First-principles data

| Crystal | Space group | Method | Result |
|---|---|---|---|
| C8H4N8Tl2 | C2/c | r²SCAN+rVV10 | hole effective mass m_h* at 15° from the (001) normal 3.0 m_0; effective hole mass parallel to b 3.9 m_0; hole effective mass at 15 degrees from the crystallographic a direction 16 m_0 |
| lithium niobium chloride LiNb6Cl19 | Pmma | r²SCAN+rVV10 | hole effective mass along [100] 3.0 m_0; m_h* along c 5.2 m_0; effective hole mass parallel to b 17 m_0 |
| N2 Pa1 Pu1 Se1 | I4mm | r2SCAN | ab-plane hole mass 18 m_0; m_h* along c 28 m_0 |
| Sr2CoPN | P21/m | r2SCAN | effective hole mass parallel to b 1.4 m_0; m_h at 12° to [001] 16 m_0; effective hole mass along a direction tilted 12° from the normal to the b–c plane 34 m_0 |
| MgCdGa4S8 | P-4 | r2SCAN | ab-plane hole mass 1.6 m_0; m_h* along c 1.6 m_0 |
| C3H12GaP | P21/m | r²SCAN+rVV10 | m_h* along c 0.65 m_0; hole effective mass along a* 8.2 m_0; effective hole mass parallel to b 16 m_0 |
| lithium cobalt manganese oxide Li2Co3MnO8 | C2/m | r²SCAN+U | effective hole mass along a direction tilted 9° from the normal to the b–c plane 2.0 m_0; effective hole mass parallel to b 2.7 m_0; m_h at 9° to [001] 5.3 m_0 |
| C12H14N2O10U | P-1 | r²SCAN+rVV10 | hole effective mass m_h* at 7° from the b* axis 6.2 m_0; m_h at 7° to [001] 23 m_0 |
| francium cadmium sulfide Fr2Cd2S3 | C2/m | r²SCAN+rVV10 | effective hole mass parallel to b 0.66 m_0; hole effective mass m_h* at 15° from the (001) normal 4.2 m_0 |
| Sr2AcNpN4 | P2/m | r2SCAN | effective hole mass parallel to b 1.5 m_0 |
| B2 Ba1 Hg2 O6 | P-1 | r2SCAN | hole effective mass at 8° from the b axis 1.1 m_0; effective hole mass along a direction tilted 17° from the normal to the b–c plane 7.5 m_0; hole effective mass m_h* at 5° from the (001) normal 26 m_0 |
| aluminum orthoniobate | P2/c | r2SCAN | hole effective mass m_h* at 21° from the (001) normal 1.7 m_0; hole effective mass at 21 degrees from the crystallographic a direction 2.3 m_0; effective hole mass parallel to b 3.1 m_0 |